Simulation summary

PBEsol run on monoclinic GaAgSSe (Cc), (010)-oriented surface, 8.2-Å-thick slab finished: electron affinity (EA) = 4.22 eV
PBEsol run on wurtzite magnesium oxide, (10-10)-oriented surface, 11.4-Å-thick slab finished: electron affinity (EA) = 2.60 eV; vs observed: MgO (rocksalt, Fm-3m): electron affinity 0.85 eV (300 K)
PBEsol+D3 run on rock-salt magnesium selenide (Fm-3m), (110)-oriented surface, 7.8-Å-thick slab finished: electron affinity (EA) = 3.80 eV
PBE0@PBE run on chalcopyrite AgGaS2 (I-42d), (110) surface, 6.1 Å film finished: electron affinity (EA) = 3.53 eV
r2SCAN run on MoReS2Te2 (Imm2), (110) surface, 10.2 Å film finished: electron affinity (EA) = 4.47 eV
vdW-DF-cx run on Ge4Te3Se, sheet finished: electron affinity (EA) = 3.52 eV
HSE06 run on trigonal Al3AsSb2 (P3m1), (11-20)-oriented surface, 8.5-Å-thick slab finished: electron affinity (EA) = 4.04 eV
optB88-vdW run on TiS (P-6m2), (11-20) surface, 6.5 Å film finished: electron affinity (EA) = 4.10 eV
LDA run on CaBe2As2 (P-3m1), (11-20) surface, 7.6 Å film finished: electron affinity (EA) = 3.03 eV
PBE+D3 run on monoclinic CuAgF4 (P2_1/c), 2D slab, number of layers: 1 finished: electron affinity (EA) = 7.40 eV
r²SCAN+D3(BJ) run on cadmium selenide (CdSe), slab model of the (110) surface, roughly 9 Å in thickness, outermost Se sites occupied by S finished: electron affinity (EA) = 4.29 eV
r2SCAN run on monoclinic Sn2Ge2C (Cm), (010)-oriented surface, 3.9-Å-thick slab finished: electron affinity (EA) = 3.99 eV
HSE06@PBE run on orthorhombic HgCaF4 (Cmmm), (100)-oriented surface, 10.9-Å-thick slab finished: electron affinity (EA) = 5.52 eV
PBE+D3(BJ) run on In3PSb2 (Imm2), (010) surface, 20.1 Å film finished: electron affinity (EA) = 4.33 eV
LAK run on orthorhombic perovskite magnesium metagermanate, (001)-oriented surface, 9.9-Å-thick slab finished: electron affinity (EA) = 4.46 eV
RPBE run on InGaN2 (I-42d), (110) surface, 6.8 Å film finished: electron affinity (EA) = 4.19 eV
HSE06@PBE run on rhombohedral NbBiLi2O6 (R-3), (11-20)-oriented surface, 7.7-Å-thick slab finished: electron affinity (EA) = 5.64 eV
RPBE+D3 run on monoclinic BiLiCl4 (C2/m), 2D slab, number of layers: 1 finished: electron affinity (EA) = 4.34 eV
HSE06@PBE run on trigonal Ge2Sb2Se5 (P-3m1), 2D slab, 2 layers thick finished: electron affinity (EA) = 4.62 eV
WC run on silicon (Si), (110)-oriented surface, H-terminated 9.6 Å slab finished: electron affinity (EA) = 3.56 eV
LDA run on SnPtS4 (P2/m), sheet, 2 layers finished: electron affinity (EA) = 5.14 eV
HSE06 run on trigonal GaScN2 (P3m1), (11-20)-oriented surface, 10.2-Å-thick slab finished: electron affinity (EA) = 2.09 eV
PBEsol run on bismuth telluride (Bi2Te3), 2D slab finished: electron affinity (EA) = 4.46 eV
r²SCAN+D3(BJ) run on trigonal ScInCu2O4 (P-3m1), (11-20)-oriented surface, 6.5-Å-thick slab finished: electron affinity (EA) = 3.66 eV
PBE0@PBE run on MgGeO2 (Pnma), (001) surface, 10.1 Å film finished: electron affinity (EA) = 3.01 eV
PBEsol run on rhombohedral cadmium silicon arsenide (CdSiAs2) (R3m), (11-20)-oriented surface, 8.2-Å-thick slab finished: electron affinity (EA) = 4.59 eV; vs observed: CdSiAs2 (chalcopyrite, I-42d): electron affinity 3.85 eV
PBE+D3(BJ) run on rhombohedral Hf3S5Te (R3), 2D slab, 2 layers thick (remark: doubtful) finished: electron affinity (EA) = 4.99 eV
PBE run on tetragonal strontium titanate (I4/mcm), (100)-oriented surface, 8.3-Å-thick slab finished: electron affinity (EA) = 3.68 eV; vs observed: SrTiO3 (Pm-3m): electron affinity 3.9 eV
rev-vdW-DF2 run on monoclinic MoWTe4 (Cm), 2D slab, number of layers: 1 finished: electron affinity (EA) = 3.89 eV
HSE06@PBE run on cubic KCsO (F-43m), (110)-oriented surface, 11.7-Å-thick slab finished: electron affinity (EA) = 1.02 eV
HSE06 run on monoclinic ZnMgO2 (C2/m), (010)-oriented surface, 6.0-Å-thick slab finished: electron affinity (EA) = 3.16 eV
optB86b-vdW run on tetragonal lanthanum oxyiodide (LaOI) (P4/nmm), 2D slab, 2 layers thick finished: electron affinity (EA) = 3.33 eV